Simulation summary

Calculations on the (010) facet of Pb₃CdSeTe₃ in Cm, no. 8 (film thickness 6.6 Å) with DFT-LDA yield an ionisation energy of 4.85 eV.
With GGA-PBEsol, we obtain for the (112̄0) facet of CdHgSeTe in R3m, no. 160 (film thickness 6.7 Å) an ionisation energy of 5.26 eV.